r2SCAN+rVV10 run on trifluorosulfonium tetrafluoroborate (P23) finished: density = 2.23 g/cm^3, formation energy with respect to competing phases = 19 meV atom⁻¹, energy of cohesion = 4.06 eV/atom
r2SCAN run on LaScNi2Bi2 (P-4m2) finished: density = 8.75 g/cm^3, formation energy with respect to competing phases = 127 meV atom⁻¹, energy of cohesion = 4.30 eV/atom
r2SCAN+rVV10 run on Sb2Te (P-3m1) finished: density = 6.54 g/cm^3, formation energy with respect to competing phases = 30 meV atom⁻¹, energy of cohesion = 2.74 eV/atom, density of states at the Fermi level = 0.45 per eV per atom
r2SCAN run on Li3MgGeP3 (Cc) finished: density = 2.38 g/cm^3, formation energy with respect to competing phases = 44 meV atom⁻¹, energy of cohesion = 3.17 eV/atom
r2SCAN+rVV10 run on SbB3N3 (P-3) finished: density = 3.36 g/cm^3, formation energy with respect to competing phases = 31 meV atom⁻¹, energy of cohesion = 6.33 eV/atom
r2SCAN run on Ti2O3F2 (I4_1/amd) finished: density = 3.41 g/cm^3, formation energy with respect to competing phases = 40 meV atom⁻¹, energy of cohesion = 6.22 eV/atom
r2SCAN+U run on cubic BaFeO3 (Pm-3m) finished: density = 6.44 g/cm^3, formation energy with respect to competing phases = 47 meV atom⁻¹, density of states at the Fermi level = 0.17 per eV per atom [measured: BaFeO3 (perovskite type): density = 6.303 g/cm³ (X-ray cell volume)]
r2SCAN run on HfGeO4 (I41/amd) finished: density = 7.51 g/cm^3, formation energy with respect to competing phases = 20 meV atom⁻¹, energy of cohesion = 6.41 eV/atom